DFT results

According to r2SCAN, half-Heusler PdSbSc has a max. thickness-shear k² of 0.2 %, a max. clamped-film piezoelectric constant e31,f of 0.16 C/m² and a (e31,f²/ε)_max of 0.1 GPa.
According to r2SCAN, ZrPtSn [F-43m] has a max. thickness-shear k² of 0.0 %, a max. clamped-film piezoelectric constant e31,f of 0.02 C/m² and a (e31,f²/ε)_max of 0.0 GPa.
According to r2SCAN, AuInZr [F-43m] has a max. thickness-shear k² of 0.5 %, a max. clamped-film piezoelectric constant e31,f of 0.26 C/m² and a (e31,f²/ε)_max of 0.3 GPa.